barium molybdenum technetium oxide (Ba3MoTcO7) [Cmcm] was studied in r2SCAN meta-GGA (remark: the magnetic order is undecided), where its largest site-resolved magnetic moment equals 1.41 μ_B, its μ_0M equals 0.07 T and its absolute spin polarisation at the Fermi level equals 100 %.
strontium titanium rhenium oxide (Sr2TiReO6) [P4/mcc] was studied in r2SCAN meta-GGA, where its largest site-resolved magnetic moment equals 1.06 μ_B, its μ_0M equals 0.00 T and its energy of the lowest non-ferromagnetic order relative to the ferromagnetic state equals -362.3 meV per magnetic atom.
Within r2SCAN+U, Cr2 O10 Si1 Ti3 [C2] is found to have a largest site-resolved magnetic moment of 2.39 μ_B, a μ_0M of 0.00 T and an energy of the lowest non-ferromagnetic order relative to the ferromagnetic state of -49 meV per magnetic atom.
Within r2SCAN+U, nickel hafnium oxide (Ni3HfO5) [P2_1/c] is found to have a largest site-resolved magnetic moment of 1.68 μ_B and an energy of the lowest non-ferromagnetic order relative to the ferromagnetic state of -73 meV per magnetic atom.
CaMnGeO5 [C2/c] was studied in r2SCAN meta-GGA, where its largest site-resolved magnetic moment equals 2.38 μ_B, its μ_0M equals 0.00 T and its energy of the lowest non-ferromagnetic order relative to the ferromagnetic state equals -39 meV per magnetic atom.
Within r2SCAN meta-GGA, lithium copper oxide (Li2Cu2O3) [C2/c] is found to have a largest site-resolved magnetic moment of 0.58 μ_B, a μ_0M of 0.00 T and an energy of the lowest non-ferromagnetic order relative to the ferromagnetic state of -61 meV per magnetic atom.
intermetallic MgRu [P1] was studied in r2SCAN meta-GGA (remark: the magnetic order is undecided), where its largest site-resolved magnetic moment equals 0.37 μ_B, its μ_0M equals 0.00 T, its absolute spin polarisation at the Fermi level equals 0.00 % and its energy of the lowest non-ferromagnetic order relative to the ferromagnetic state equals -1 meV per magnetic atom.
magnesium neptunium titanium oxide (MgNpTiO6) [P4_2nm] was studied in r2SCAN meta-GGA, where its largest site-resolved magnetic moment equals 1.02 μ_B, its μ_0M equals 0.00 T and its energy of the lowest non-ferromagnetic order relative to the ferromagnetic state equals -0.7 meV per magnetic atom.
Na3CrF5 [Cm] was studied in r2SCAN+U, where its largest site-resolved magnetic moment equals 3.12 μ_B, its μ_0M equals 0.00 T and its energy of the lowest non-ferromagnetic order relative to the ferromagnetic state equals -15 meV per magnetic atom.
intermetallic Ni2Cu3Bi3 [P3] was studied in r2SCAN+rVV10 (remark: the magnetic order is undecided), where its largest site-resolved magnetic moment equals 0.84 μ_B, its μ_0M equals 0.10 T, its absolute spin polarisation at the Fermi level equals 42 % and its energy of the lowest non-ferromagnetic order relative to the ferromagnetic state equals 0.0 meV per magnetic atom.
zirconium ruthenium oxide (ZrRuO4) [P2/c] was studied in r2SCAN meta-GGA, where its largest site-resolved magnetic moment equals 1.10 μ_B, its μ_0M equals 0.00 T and its energy of the lowest non-ferromagnetic order relative to the ferromagnetic state equals -2 meV per magnetic atom.
CrTiF8 [P21] was studied in r2SCAN+U+rVV10 (remark: the magnetic order is undecided), where its largest site-resolved magnetic moment equals 1.56 μ_B, its μ_0M equals 0.20 T and its energy of the lowest non-ferromagnetic order relative to the ferromagnetic state equals 0.0 meV per magnetic atom.